Simulation summary

When NaNbO3 (sodium metaniobate) in R3m, no. 160 is calculated with PBE, the lowest optical phonon frequency at Γ (imaginary shown as negative) is 90.17 1/cm, the mean high-frequency relative permittivity is 5.138, the mean long-wavelength refractive index is 2.267 and the birefringence (n_e − n_o) is -0.107.

We ran PET-OMat-S (machine-learned potential) on Li2MgTl in Fm-3m, no. 225 and found that its lowest optical phonon frequency at Γ (imaginary shown as negative) is 128.2 1/cm.

We ran PET-OMAD-S (machine-learned potential) on ordered In0.5Ga0.5N in P3m1, no. 156 (under biaxial strain of +1.5% in the (0001) plane, other dimensions fixed) and found that its lowest optical phonon frequency at Γ (imaginary shown as negative) is 102.4 1/cm.

When ordered Cd0.5Zn0.5S in P3m1, no. 156 (at the lattice parameters of CdZnSe2) is calculated with PBEsol, the lowest optical phonon frequency at Γ (imaginary shown as negative) is 60.93 1/cm.

We ran EAM (force field) on Au2Pb in Fd-3m, no. 227 ((001) in-plane biaxial strain of +1.6%) and found that its lowest optical phonon frequency at Γ (imaginary shown as negative) is 41.43 1/cm.

We ran RPBE+D3 on LiBr (lithium bromide) in P6_3/mmc, no. 194 and found that its lowest optical phonon frequency at Γ (imaginary shown as negative) is 68.69 1/cm, its mean high-frequency relative permittivity is 3.345, its mean long-wavelength refractive index is 1.829 and its birefringence (n_e − n_o) is -0.005. Experiment gives LiBr (Fm-3m) an electronic permittivity of 3.2 (from n squared). Experiment gives LiBr (NaCl type, Fm-3m) a refractive index of 1.784 (at 589 nm, 291 K).

We ran PBE on K2Ca2AsBi in P4mm, no. 99 and found that its lowest optical phonon frequency at Γ (imaginary shown as negative) is 40.01 1/cm.

When wurtzite cadmium(II) telluride is calculated with PBE+D3, the lowest optical phonon frequency at Γ (imaginary shown as negative) is 23.05 1/cm.

When SnSi5 in P3m1 (+2.4% biaxial strain in the (0001) plane, other dimensions held) is calculated with PBEsol, the lowest optical phonon frequency at Γ (imaginary shown as negative) is 65.16 1/cm.

When TaGe2 (tantalum digermanide) in I4/mmm, no. 139 (uniaxial [100] strain of +3%, laterally clamped) is calculated with rev-vdW-DF2, the lowest optical phonon frequency at Γ (imaginary shown as negative) is 139.1 1/cm.

We ran rigid-ion Morse (force field) on ordered Mg0.5Zn0.5O in P-4m2, no. 115 and found that its lowest optical phonon frequency at Γ (imaginary shown as negative) is 125.5 1/cm.

When ordered Hf0.25Ti0.75Se2 in Cmmm, no. 65 is calculated with MACE-MPA-0 (machine-learned potential), the lowest optical phonon frequency at Γ (imaginary shown as negative) is -53.95 1/cm.

We ran PBE on Li6ZnO4 in P4_2/nmc, no. 137 ((001) in-plane biaxial strain of +0.5%) and found that its lowest optical phonon frequency at Γ (imaginary shown as negative) is 134.1 1/cm.

We ran AM05 on ordered Sr0.5Ba0.5H2 in P4/mmm, no. 123 and found that its lowest optical phonon frequency at Γ (imaginary shown as negative) is 92.43 1/cm.

When PbTiN2 in P3m1 is calculated with PET-MAD-S 1.6+D3(BJ) (machine-learned potential), the lowest optical phonon frequency at Γ (imaginary shown as negative) is 79.02 1/cm.

We ran GFN1-xTB (tight binding) on zinc-blende InP in F-43m (-1.2% biaxial strain in the (001) plane) and found that its lowest optical phonon frequency at Γ (imaginary shown as negative) is 337.3 1/cm.

When GaAl3P4 in Cm (on the lattice of GaAl3As4) is calculated with PBEsol, the lowest optical phonon frequency at Γ (imaginary shown as negative) is 100.5 1/cm, the mean high-frequency relative permittivity is 9.395 and the mean long-wavelength refractive index is 3.065.

When Cr3GaO in Pm-3m, no. 221 (under 10 GPa) is calculated with PBEsol, the lowest optical phonon frequency at Γ (imaginary shown as negative) is 68.69 1/cm.

When InGaAl2P4 in P3m1, no. 156 is calculated with PW91, the lowest optical phonon frequency at Γ (imaginary shown as negative) is 56.21 1/cm.

When InCu7O4 in C2/m (-3% biaxial strain in the (001) plane) is calculated with r2SCAN (remark: doubtful), the lowest optical phonon frequency at Γ (imaginary shown as negative) is 31.72 1/cm.

When TaNb3As2P2 in Pmm2, no. 25 is calculated with PET-OMat-S (machine-learned potential), the lowest optical phonon frequency at Γ (imaginary shown as negative) is 74.26 1/cm.

When WO3 (tungstia) in Ama2, no. 40 (at the lattice parameters of CrO3) is calculated with PBE+D3(BJ), the lowest optical phonon frequency at Γ (imaginary shown as negative) is 14.75 1/cm and the mean high-frequency relative permittivity is 3.822. In the lab, unstrained WO3 (P21/c) shows an electronic permittivity of 5 (300 K).

We ran PET-OMAD-S (machine-learned potential) on GaAlAsBi in I2_12_12_1, no. 24 and found that its lowest optical phonon frequency at Γ (imaginary shown as negative) is 43.41 1/cm.

We ran PBE on B2PN in P-4m2, no. 115 and found that its lowest optical phonon frequency at Γ (imaginary shown as negative) is 410.8 1/cm.